Crystal & Symmetry & Case & Method & Remark & Result \\
\hline
structurally distorted (100)-oriented cubic TaN with a bare surface & - & - & RPBE ΔSCF on r2SCAN+rVV10 geometries & its lab check passed, but had no case like this; the thin slab distorts; the surface is metastable, as it has a lower form; its calibration, in a metal, may not carry over & core-level Ta 4f7/2 binding energy (interior line, in the bulk, from the Fermi level, calibrated to one measured line) 23.92 eV \\
4H-SiC(0001) with one Si–H bond at every outermost Si atom & - & band of the symmetric Si-C stretch of CH3 bonded to Si (one mode per cell) at the reacting site after the step Si-H* + SiMe3(NMe2) → Si-SiMe3* + HNMe2, 1.0 nm² per periodic cell & rev-vdW-DF2 & the product may have lower forms & mean length of the stretching bonds 1.894 Å \\
bare m-ZrO2(-111) surface & - & ordered monolayer of the carboxylic acid C13H26O2 (R-COOH → RCOO* + H*, R = dodecyl, H* on a surface anion), surface density 2.25 molecules per nm², 1 in each cell & r2SCAN+rVV10 on rev-vdW-DF2 geometries & this kind of calculation missed its lab check; such changes were mostly too negative & change in work function on coating (the step in the vacuum level, with no band bending) -0.70 eV \\
gaseous CuH & - & name: copper monohydride & binary-encounter-Bethe (BEB) theory on Hartree-Fock orbitals with an ωB97M-V threshold & not checked against measurements; Hartree-Fock's electronic state may differ from DFT's & electron-impact ionization rate coefficient (Maxwellian electrons, kT = 2 eV) 1.5e-16 m³/s; electron-impact ionization rate coefficient (Maxwellian electrons, kT = 3 eV) 1.1e-15 m³/s; electron-impact ionization rate coefficient (Maxwellian electrons, kT = 5 eV) 5.9e-15 m³/s; electron-impact ionization rate coefficient (Maxwellian electrons, kT = 10 eV) 2.7e-14 m³/s \\
clean copper (111) surface & - & reaction RuO4 → RuO3* + O* at a full inhibitor layer of ethanethiol (bound by EtSH → C2H5S* + ½ H2; 6.1 per nm²), less one molecule per cell,, lateral cell area 1.48 nm², under 10 Pa of gas & transition-state theory on rev-vdW-DF2//r2SCAN+rVV10 & not checked against measurements; from a constrained structure, not a true saddle; with estimated vibrations & Arrhenius activation energy of the reaction from the adsorbed state (250 °C) 0.87 eV; log10 of the rate constant of the reaction from the adsorbed state in s⁻¹ (250 °C) 4.8; log10 of the reverse rate constant in s⁻¹ (250 °C) 11.5; log10 of the forward rate per site in s⁻¹, ignoring the reverse reaction (250 °C) 4.1 \\
TiN (100), bare & - & reaction MoCl5 → MoCl4* + Cl* at a full inhibitor layer of ethanol (bound by EtOH → C2H5O* + ½ H2; 6.7 per nm²), less one molecule per cell,, lateral cell area 1.78 nm², under 10 Pa of gas & transition-state theory on rev-vdW-DF2//r2SCAN+rVV10 & not checked against measurements; a product has no bond to the surface, and might desorb; from a constrained structure, not a true saddle; its electronic state is in doubt; the product can fall back, so it assumes a further step that takes 1 s; with estimated vibrations & log10 of the net rate per site in s⁻¹, ignoring competing reactions (250 °C) -3.2; log10 of the net rate per site in s⁻¹, ignoring competing reactions (400 °C) -3.2; log10 of the net rate per site in s⁻¹, ignoring competing reactions (550 °C) -5.2 \\
N dangling bond (backed by two Si) with S in place of the N near the interface of Si4O5N2 on Si(001) & - & 4.5 Å into the a-Si4O5N2 from interface 2 & HSE06 & one site in one model; not checked against measurements & passivation reaction energy (negative if exothermic) exchanging atoms with orthorhombic S8 and N2 molecules (Fermi level at mid-gap of Si) -1.11 eV \\
aqueous cleavage of the Si-O bond of Si(CH3)3-OSiH3 (a cluster model of a low-k organosilicate) by HO2⁻ (keeping its O-O bond) & - & 3 additional explicit H₂O, etchant at 1 mol L⁻¹, associative reaction path & ωB97M-V/SMD//B3LYP-D4 & this method missed its lab check & Gibbs energy barrier at 25 °C (largest rise from the reactants or any minimum reached first) 59.2 kJ/mol; log10 of the Eyring rate per bond in s⁻¹ (25 °C, 1 mol/L of etchant) 2.4; log10 of the second-order Eyring rate constant per bond in L mol⁻¹ s⁻¹ (25 °C, dilute limit) 2.4 \\
amorphous SiO2 surface with 4.1 OH groups per nm² & - & band of the Si-O stretch of OH bonded to Si (mixed with the motion of the slab's own bonds; the lower in wavenumber of 2 such; one mode per cell) at the reacting site before the step O-H* + SiCl4 → O-SiCl3* + HCl, 1.5 nm² per periodic cell & r2SCAN+rVV10 & one small patch, and a learned potential made the glass & mean length of the stretching bonds 1.633 Å; Cartesian force constant between the bond's two atoms (along the bond) 25.9 eV/Å² \\
sublimation In2(C2H6NO)2(Me)4(s) → In2(C2H6NO)2(Me)4(g) (C2H6NO has SMILES CN(C)[O-]) & - & molecular solid, P21/c, 2 f.u. per primitive cell, assumed isostructural with the gallium analogue & r2SCAN-D4//rev-vdW-DF2 & the same calculation in rev-vdW-DF2 missed its lab check on differences between like compounds; the real compound may be bridged, and far less volatile & static sublimation energy (no vibrations) 101.6 kJ/mol; sublimation enthalpy at 298 K 96.8 kJ/mol; D4 dispersion part of the static sublimation energy 59.9 kJ/mol \\
amorphous InGaZnO4 quenched at 270 K/ps & - & O atom (neighbours Ga at 1.78 Å (which has 4 O), Ga at 1.79 Å (4 O); 3.39 Å from the defect) at interstitial H (charge -1; as H on metal; nearest metals Zn at 1.6 Å, Zn at 1.8 Å, In at 2.7 Å, Zn at 3.2 Å and Zn at 3.6 Å) & LAK ΔSCF on r2SCAN geometries & not checked against measurements; a learned potential made the glass; the structure isn't a minimum in HSE06; usually not the lowest form at this charge; without the cell's charged background, about 0.2 eV higher per unit of positive charge & core-level O 1s binding-energy shift (relative to its element's mean in the defect-free film) -0.48 eV \\
bcc Mo Σ5 (310)[001] symmetrical tilt grain boundary with Ta impurity & - & area per solute atom of 0.78 nm² & r2SCAN & this method missed its lab check & segregation energy from a substitutional site in bulk Mo (negative if bound) (most stable site) 0.03 eV \\
pristine p(2×2)-reconstructed Si(100) with buckled dimers & - & surface Si atom (bonded to 3 Si, and to Cl of the adsorbate; 0.3 Å below the adsorbate-free surface's top heavy atom) beside reacted BCl3 (split into BCl2 (on Si) and Cl (on Si)), θ = 0.85 nm⁻² & HSE06 ΔSCF on r2SCAN+rVV10 geometries & its lab check passed, but had no case like this; other products may be lower & core-level Si 2p3/2 binding energy (from the vacuum level of the adsorbate-free surface, calibrated to one measured line) 105.17 eV; core-level Si 2p3/2 binding-energy shift (relative to the substrate's own line) 0.88 eV \\
bond-scission step SiI3N(C(CH3)(NCH(CH3)2))(CH(CH3)2)(ad) → I(ad) + SiI2N(C(CH3)(NCH(CH3)2))(CH(CH3)2)(ad) on the Si-terminated (111) facet of NiSi2 & - & - & rev-vdW-DF2 & this method missed its lab check; a lower, chelated state may have been missed; the barrier may be too low, as DFT didn't follow the whole path & activation barrier from the adsorbed reactant 0.26 eV \\
tetragonal Mo1 Si2 & I4/mmm, No. 139 & C11b-type, [110] compression, transverse and shear stresses relaxed & r2SCAN & - & lowest phonon frequency (over a small supercell's wavevectors without the translations, negative if imaginary, at 10% compressive strain) 5.12 THz; lowest phonon frequency (over a small supercell's wavevectors without the translations, negative if imaginary, at 14% compressive strain) 1.45 THz \\
gaseous P(OH)3 & - & name: trihydroxyphosphine & binary-encounter-Bethe (BEB) theory on Hartree-Fock orbitals with an ωB97M-V threshold & not checked against measurements & total electron-impact ionization cross section at 70 eV 7.72 Å²; total electron-impact ionization cross section at 100 eV 7.87 Å²; total electron-impact ionization cross section at 200 eV 6.68 Å²; total electron-impact ionization cross section at 500 eV 4.13 Å²; total electron-impact ionization cross section at 1000 eV 2.56 Å² \\